First-principles data

free-standing 2H-MoSe2 monolayer with an adsorbed Si atom | DFT-HSE06 (remark: the same atoms are lower as another defect; such sites, shapes and spins missed their lab check) | z(Si) − z(outer atomic plane), charge state q = +1: 1.60 Å | Bader (QTAIM) charge of the Si atom, q = +1: 0.78 e | overall spin moment when the charge is 0: 2 μB | nearest-neighbour Si–Se distance in charge state 0: 2.34 Å | z(Si) − z(outer atomic plane), charge state q = 0: 2.32 Å | Bader (QTAIM) charge of the Si atom, q = 0: 0.34 e